Simulation summary

formula & space group & system & functional & calculated energy of the lowest unoccupied state relative to the highest occupied state [eV] \\
\hline
Ga5AlAs5Sb & Pm & neutral F interstitial, 24-atom cell & PBEsol+D3 & 0.000 \\